DFT results

SrGeOS2 (P212121) was studied in r²SCAN, where its V/N equals 23 Å³/atom.
tetragonal barium dicarbide (I4/mmm) was studied in AFQMC on cohesion (with the RPA's size correction), where its cohesive energy from auxiliary-field quantum Monte Carlo equals 5.78 eV atom⁻¹ and its correlation share of E_coh equals 29 %.
Within PBE, K6PdPt2 (Immm) (ISPIN = 1) is found to have a calculated E_g^dir of 0.95 eV.
Within r²SCAN+U+rVV10, V3SBr7 (P3m1) is found to have a V/N of 25 Å³/atom.